Computed values

In3AlAs2Sb2 (Pmm2), +1% uniaxial deformation along [010]; HSE06 hybrid DFT; calculated smallest valence-to-conduction band gap at the same k-point: 0.349 eV
LiSnN (P6_3mc), constrained to the LiGeN lattice; vdW-DF-cx; calculated smallest valence-to-conduction band gap at the same k-point: 1.265 eV
KLiSnS2 (C2/m), 4 GPa; optB88-vdW; calculated smallest valence-to-conduction band gap at the same k-point: 1.826 eV
CdCl3 (C2); WC; calculated smallest valence-to-conduction band gap at the same k-point: 2.712 eV
Ga5P2As2Sb (I-4m2); HSE06 hybrid DFT; calculated smallest valence-to-conduction band gap at the same k-point: 1.328 eV
Sr3Ga3Ge2SbO14 (P321); SOGGA; calculated smallest valence-to-conduction band gap at the same k-point: 3.287 eV
BiSb3STe5 (Pm), +1.2% uniaxial deformation along [001]; HISS+SOC (remark: doubtful: the gap is so narrow that the bands may be crossed or inverted); calculated smallest valence-to-conduction band gap at the same k-point: 0.138 eV
ordered Sn0.5Si0.5O2 (Cmmm), +1% uniaxial deformation along [001]; HSE06 hybrid DFT; calculated smallest valence-to-conduction band gap at the same k-point: 4.057 eV